First-principles data

HfCu2Zn in P4/mmm, no. 123
functional: PBEsol
remark: without LO-TO splitting
highest phonon wavenumber at q = 0 (without LO–TO splitting): 196 cm^-1